formula	space group	theory	Zr-site bond distance averaged over the first neighbor shell [Å]
ZrO₂ (zirconia)	C2/m	PBE	2.107
ZrSi5C3Ge3	Pm	PBEsol	2.326
SnZr₂Pb₃O₉	Cm	r2SCAN	2.098
NiPtZr₂Si₄	Pm	LDA	2.908
NbZr₂CN₂	Pm	PBEsol	2.238